Formula; Symmetry; Theory; DOS within ~0.2 eV of E_F [states/eV per atom]; Average Fermi velocity [10⁵ m/s]; Elastic tensor component C11 [GPa]; Elastic tensor component C12 [GPa]; Elastic tensor component C44 [GPa]
InNiRhHg; F-43m; GGA-PBEsol; 0.627; 4.581; 148.3; 165.9; 73.64